First-principles data

Q: What does r2SCAN give for Sc$_3$ZnGa (Cmcm)?
A: The volume is 19.8 Å³ per atom.